Computed values

According to DFT-HSE06, O_i at the a-SiO₂/a-InGaZnO₄ interface (model no. 2) (defect bonded to 2 In and 1 Zn at q = +2 and to 2 In and 1 Zn at q = -2, located in amorphous InGaZnO₄ 1.1 Å from interface 2) (remark: one site in one model; a metastable level; the glass itself may hold the carrier; the defect moves or rebonds away from this site; not converged with the cell's size; this method missed its lab check) has a Fermi level above the amorphous InGaZnO₄ VBM at which charge states 0 and -1 have equal formation energy of 2.26 eV, an energy from the 0/-1 transition level up to the amorphous InGaZnO₄ CBM of 0.36 eV, a Fermi level above the amorphous SiO₂ VBM at which charge states 0 and -1 have equal formation energy of 3.00 eV and an energy from the 0/-1 transition level up to the amorphous SiO₂ CBM of 4.47 eV. At the HISS level, vacant O site near the boundary between non-crystalline Al₂O₃ and non-crystalline InGaZnO₄ (z = 1.5 Å into amorphous InGaZnO₄, with z = 0 at interface 1) (remark: one site in one model; the glass itself may hold the carrier; a nearby site is lower; a lower state of another sort isn't counted; the carrier is trapped on other atoms nearby; a lower structure may be missing; the same calculation in HSE06 missed its lab check) shows a Fermi level above the amorphous InGaZnO₄ VBM at which charge states +2 and 0 have equal formation energy of 3.32 eV.